Simulation summary

r2SCAN+rVV10 gives a surface N atom (bonded to H and Si, and to W of the adsorbate; accepting an H bond from N, donating an H bond to N; level with the adsorbate-free surface's top heavy atom) beside the adsorbed product of the step N-H* + W(NtBu)2(NMe2)2 → N-W(NtBu)2(NMe2)* + HNMe2 on NH$_2$/NH-terminated β-Si$_3$N$_4$(0001) with 6.0 NH$_2$ nm⁻² and 6.0 NH nm⁻² (surface coverage 0.67 nm⁻²) (remark: the product may have lower forms) a bond length N-H of 1.03 Å, a bond length N-Si of 1.73 Å, a bond length N-W (to the adsorbate) of 1.97 Å, a hydrogen-bond length from H to its acceptor (accepted from N) of 2.40 Å and a hydrogen-bond length from H to its acceptor (donated to N) of 1.97 Å.